According to DFT-r2SCAN, a freestanding (111) thin film (t = 0.67 nm) of Ir in Fm-3m (slab of 3 atomic layers, ordered F adlayer (7.8 atoms/nm²) on the top surface, 300 K, transport along [10-1]) (remark: not checked against measurements) has a G$_{ball}$/W of 13.3 G₀/nm, an area-normalized ballistic conductance of 1.54 ×10¹⁵ S/m², a ballistic conductance per unit area relative to bulk of 0.769, a conductivity ratio σ/σ$_{bulk}$ assuming equal, constant relaxation times of 0.578 and a G$_{bal}$/G$_{bal}$,clean along the same crystal direction of 0.733. At the DFT-r2SCAN level, a freestanding (110) thin film (t = 0.68 nm) of WSi$_2$ in I4/mmm (slab of 3 atomic layers, ordered N adlayer (5.6 atoms/nm²) on the top surface, 300 K, transport along [1-10]) (remark: not checked against measurements) shows a ballistic Landauer conductance per unit width at μ − E$_F$ = -0.2 eV of 4.88 G₀/nm, a ballistic Landauer conductance per unit width at μ − E$_F$ = -0.1 eV of 5.43 G₀/nm, a ballistic Landauer conductance per unit width at μ − E$_F$ = +0.1 eV of 5.53 G₀/nm and a ballistic Landauer conductance per unit width at μ − E$_F$ = +0.2 eV of 4.71 G₀/nm.